Calculated properties

Tm₂MgSe₄ spinel by Boltzmann equation in r2SCAN+rVV10 → ratio of coherence conductivity κc to total lattice thermal conductivity κL at 300 K (BTE with the r2SCAN functional) 3.53 %, κph anisotropy ratio (max/min, 300 K, r2SCAN-BTE) 1.00, smallest principal value of the lattice thermal conductivity tensor at 300 K from the Boltzmann transport equation with r²SCAN 5.44 W/m-K, mean relative spectral width of the phonon modes at 300 K from Boltzmann transport theory at the r²SCAN level 1.23 %, average lattice thermal conductivity at 300 K (r2SCAN+rVV10) 5.44 W/m-K
scandium gallium telluride Sc₄GaTe in Pnma, No. 62, (001) slab by r2SCAN → surface energy 0.86 J/m²
chromium aluminum carbide Cr₃AlC₂ in P6̄m2, No. 187 by r2SCAN → largest local moment 1.85 μ_B, net magnetization 1.01 T, absolute DOS spin polarization at EF 66 %, ferromagnetic stabilization energy relative to the lowest competing magnetic order 16 meV per magnetic atom
half-Heusler MgPtSb, wavelength: 633, thickness: 10 by PBEsol → CIELAB b* -16, C*ab 19, solar absorptance of a flat surface 42 %, daylight transmittance at a film thickness of 10 nm 62 %, width of the photon-energy interval showing hyperbolic behaviour 0.00 eV, reflectivity difference ΔR between polarisations at λ = 633 nm 0 points
CaMg3O4 in Imm2 by Boltzmann equation in r2SCAN → ratio of coherence conductivity κc to total lattice thermal conductivity κL at 300 K (BTE with the r2SCAN functional) 3.00 %, κph anisotropy ratio (max/min, 300 K, r2SCAN-BTE) 1.91, smallest principal value of the lattice thermal conductivity tensor at 300 K from the Boltzmann transport equation with r²SCAN 13.67 W/m-K, mean relative phonon linewidth at 300 K (r2SCAN) 1.8 %, average κL at 300 K (BTE, r2SCAN) 18.68 W/m-K
tantalum tungsten boride Ta₃WB₄ in Amm2, No. 38 by r2SCAN → compression modulus 315 GPa
potassium gallium telluride KGaTe₂ in I4/mcm, No. 140 by r2SCAN → formation enthalpy -0.85 eV/atom
AlV3O9 in C2/c by Meep, on r2SCAN+U with the gap of HSE06 → extinction ratio of the wire-grid polariser at a wavelength of 365 nm 0.1 dB, transmission of the wire grid at 365 nm 96 %
hafnium oxysulfide in P2₁3, No. 198 by r2SCAN → formation enthalpy -2.83 eV/atom
strontium zinc phosphide SrZn₂P₂ in P3̄m1, No. 164 by G0W0 from r2SCAN, with spin-orbit coupling where it matters, at 300 K → hole DOS effective mass (G0W0) 0.51 m_e
La₂In₃Sn₃ intermetallic in P4mm, No. 99, (001) slab by r2SCAN → surface energy 0.81 J/m²
Ta₃SiN in Cmcm, No. 63 by r2SCAN → V/N 13.9 Å3/atom
sodium zirconium telluride NaZr₃Te₆ in P3̄1m, No. 162 by r2SCAN → net magnetic moment μ 0.00 μB/atom
MnGe₂Te₄ in R3̄m, No. 166 by r2SCAN → formation enthalpy -0.20 eV/atom
hafnium silicide Hf₃Si in P4₂/n, No. 86 by r2SCAN → median-to-maximum ratio of the plasma frequencies along the three principal axes 0.55, solar absorptance of a flat surface 45 %, daylight transmittance at a film thickness of 10 nm 26 %, −ε′/ε″ (633 nm) 0.00, R at 633 nm 54 %, reflectivity difference ΔR between polarisations at λ = 633 nm 1 points
In₂TeS in P3m1, No. 156 by vdW-DF-cx → calculated VBM–CBM gap 0.63 eV
HfGe₂O₆ in P4₂/mnm, No. 136 by r2SCAN → ρ_calc 7.46 g cm⁻³, energy relative to competing phases 104 meV atom⁻¹, E_coh 5.85 eV/atom
δ′-Ti2N in I41/amd, (001) surface by r2SCAN → surface energy 2.06 J/m²
SrCaTi₂Ge₂O₁₀ in P2₁, No. 4 by AMSET without the carriers' screening of phonons (r2SCAN's bands fitted to HSE06's, with spin-orbit coupling) → p-type carrier mobility at 900 K computed with AMSET 0.0 cm²/Vs, AMSET power factor S²σ at optimal hole doping at 900 K 1.3 μW/(cm K²), thermoelectric power from AMSET for 10¹⁹ holes/cm³ at 900 K 574 μV K⁻¹, maximum p-type thermoelectric figure of merit at 900 K (assumed κL) 0.11, second-best-axis μp at 900 K computed with AMSET 0.0 cm²/Vs, hole POP scattering rate at 900 K (undoped crystal) 1148.3 per ps
strontium ferrate(VI) in I4₁/a, No. 88, temperature: 300 by HSE06 → HSE06-BTE ratio of four-phonon to total scattering for heat-conducting modes at T = 300 K 13.7 %, phonon MFP at 50% of cumulative κL at 300 K from the HSE06 Boltzmann transport equation 4.0 nm
calcium silver sulfide CaAg₂S₂ in P3̄m1, No. 164 by r2SCAN+rVV10 → formation enthalpy -1.04 eV/atom
Sc₂Pd₅Ag intermetallic in Pbam, No. 55 by r2SCAN → average interband ε2 from 800 to 2500 nm 6.8, average C_abs/V of a small sphere in water (λ = 700–1350 nm) 2.0 μm² per μm³, average C_abs/V of a small sphere in water (λ = 400–700 nm) 8.7 μm² per μm³
cesium thallium manganese chloride CsTlMnCl₄ in P4/nmm, No. 129 by Slack's formula on r2SCAN+U+rVV10's elastic constants → lattice thermal conductivity at 300 K from the Slack model 0.141 W/m-K
yttrium scandium telluride YSc₂Te₄ in C2/m, No. 12 by r2SCAN+rVV10, from the optical spectrum → ħω_p (Drude) 1.94 eV
barium gallium oxide Ba₅Ga₆O₁₄ in Cmc2₁, No. 36 by HSE06 → net magnetic moment μ 0.00 μB/atom
Na₂PO₃ in C2/m, No. 12 by Slack's formula on r2SCAN's elastic constants → lattice thermal conductivity at 300 K from the Slack model 3.0 W/m-K
spinel zinc gallate in Fd3̄m, No. 227 by PBEsol → formation enthalpy -1.86 eV/atom
T′-phase lanthanum cuprate by Meep, on r2SCAN → contrast of the reticle's dense line/space pattern 100 %, reticle-induced offset in best focus between two pitches 14.4 nm
Ag₂CdSiSe₂S₂ in C2, No. 5 by r2SCAN → V/N 23.9 Å3/atom
La₄SbTe₂ in I4̄2d, No. 122, wavelength: 633, thickness: 10 by PBEsol, for the best-conducting or the mean polarisation (remark: above a zero of ε1 at 0.11 eV that is too damped to count) → energy of the first plasmon for the polarisation of highest conductivity or averaged over polarisations 1.97 eV
Cd₅OS₄ in I4̄m2, No. 119 by r2SCAN+rVV10 → net magnetic moment μ 0.00 μB/atom
SnGeSi₂ in I4̄2d, No. 122 by HSE06 → largest eigenvalue of the κl tensor at 300 K (HSE06 + BTE) 59.17 W/m-K